interstitial H in amorphous In-Sn oxide (In:Sn = 5:1) / DD-PBE0 (remark: a learned potential made the glass; not checked against measurements) / standard deviation σ of the site-resolved (+1/-1) charge-state transition levels (hydride centers only at charge -1): 0.24 eV
Cl diffusion along the coincidence interface of Cu(111) with two sheets of 2H-MoS2, matched at 19:12 surface cells, rotated by 6.6°, MoS2 strained by -0.2% and -0.2% / rev-vdW-DF2 (remark: the same calculation in r2SCAN missed its lab check; an idealized interface) / segregation energy, E_seg, with respect to the most stable bulk site in Cu (negative for attraction): -1.32 eV
hafnon (HfSiO4), interstitial arsenic atom (As_i) / r2SCAN with HSE06 band edges (remark: a lower state may be missing; an unsure finite-size correction) / zero-phonon energy for hole capture at a centre of charge +2: 3.97 eV / reorganisation energy λ for hole capture by a centre of charge +2: 2.52 eV / PL FWHM (300 K, hole capture, initial charge +2): 0.93 eV
beta-ZrF4 (100), ligand transfer F* + SiBr4 → Br* + SiFBr3, which hands Br to a top Zr atom (originally bonded to 6 F), surface area of 1.54 nm² per cell / r2SCAN+rVV10 (remark: the product has a lower form) / new Br–Zr bond length in the product: 2.50 angstrom
a-SiO2 capped with 2.1 trimethylsiloxy and 2.1 OH groups per nm², surface Si atom (bonded to O and 2 C, and to O of the adsorbate; 1.2 Å below the adsorbate-free surface's top heavy atom) beside reacted CF3COOH (turned into C3H4F3O2 (with CH3 from the slab, on Si)), adsorbate coverage of 0.69 per nm² / r2SCAN+rVV10 (remark: one small patch, and a learned potential made the glass; the surface is metastable, as it has a lower form; other products may be lower) / internuclear distance of the silicon-oxygen bond: 1.65 angstrom / smallest bond length d(Si–C): 1.84 angstrom / largest bond length d(Si–C): 1.85 angstrom / silicon–oxygen bond distance to the adsorbate: 1.66 angstrom
reaction Ir(MeCp)(cod)* → Ir(cyclo[CCH2CH2CHCHCH2CH2CH])(MeCp)* + H* on Ir(111) precovered with 5.6 CO per nm², 1.61 nm² cell, cod: 1,5-cyclooctadiene / rev-vdW-DF2 (remark: this method missed its lab check on clean surfaces' barriers) / activation energy (Ea) relative to the adsorbed reactant state: 0.65 eV
Ru(0001), with a quarter layer of O in hcp hollows (2×2), band of the symmetric Ru-O stretch of O bonded to three Ru (4 modes per cell), 1.0 nm² cell / r2SCAN+rVV10 (remark: not checked against measurements) / infrared intensity per cell for polarization perpendicular to the surface: 14 km/mol
orthorhombic antipolar Hf0.5Zr0.5O2 (space group No. 61, Pbca) containing yttrium on 6.25% and tantalum on 6.25% of its cation sites, lattice-matched to the polar phase's (001) plane under -2% biaxial strain, own minimum-energy orientation, cation disorder from a single Hf14Zr14Y2Ta2O64 SQS / HSE06 on r2SCAN+rVV10 geometries (remark: not checked against measurements) / film energy relative to the polar orthorhombic phase (Pca2_1) film: -43.2 meV per formula unit
gaseous Pb(OH)3, name: trihydroxolead / binary-encounter-Bethe (BEB) theory on G0W0 levels//ωB97X-D3(BJ) (remark: not checked against measurements; too low, as an outer core shell is left out) / total EI cross section (70 eV): 10.1 Å² / total EI cross section (100 eV): 10.1 Å² / total EI cross section (200 eV): 8.33 Å² / total EI cross section (500 eV): 5.05 Å² / total EI cross section (1000 eV): 3.10 Å²
Ga dangling bond with two Sb and one O back-bond near the Al2O3/Ga-terminated GaSb(001) interface, 0.2 Å into the GaSb from interface 1, the upper cation-terminated (001) face of GaSb against Al2O3, total charge 0, reaction: Ga• + HF → Ga-F + H / RPBE (remark: one path at one site in one model; the released atom ends up bonded, not free; an end point may not be fully relaxed; the path dips below its end; the products have a lower arrangement; not checked against measurements) / formation energy of the final state from the neutral dangling bond and gas-phase HF: 0.62 eV
In2O3 (amorphous), O atom (bonded to 3 In; to 4 In without the defect; 3.34 Å from the defect) at an O vacancy with one H 2.6 Å away (charge -1; as H on metal; the missing O was bonded to 4 In; the metals nearest to the vacant site are In at 1.8 Å, In at 2.1 Å, In at 2.3 Å, In at 3.0 Å and In at 3.9 Å) / r²SCAN (remark: not checked against measurements; a learned potential made the glass; it may ionize in a larger cell; metals trap two of the electrons, and in HSE06 such forms are almost never as stable as charge +1; without the cell's charged background, about 0.2 eV higher per unit of positive charge; with the core hole its sign may differ) / initial-state O 1s binding energy relative to the average for oxygen in the defect-free film: -0.54 eV / initial-state ΔBE(O 1s) vs. the same atom without the defect: -0.29 eV
(001)-oriented polar orthorhombic Hf0.5Zr0.5O2 (space group Pca2_1) between short-circuited (110)-oriented molybdenum electrodes, 8 cation planes thick, ordered alloy, bcc Mo strained to fit the film, abrupt single-domain model, polarization counted from cubic fluorite, with Sr in place of all the outermost cations and 1 O removed for each outermost cation at its top interface, polarized away from the top interface / LDA on r2SCAN+rVV10 geometries (remark: the same calculation in HSE06 missed its lab check) / Φn (P pointing away from the interface): 1.88 eV / electron Schottky barrier height with polarization pointing toward the interface: 1.22 eV / φBp at the interface where P points from the electrode into the film: 2.11 eV / φBp at the interface where P points from the film into the electrode: 2.77 eV